With PBEsol, we obtain for tetragonal CoGdC [P42/mmc, #131] an electronic DOS in a window of about ±0.4 eV centered on the Fermi energy of 0.757 states/eV per atom, a spin polarisation near the Fermi level of 10.19 % and a largest local magnetic moment (spin contribution) of 6.905 Bohr magnetons.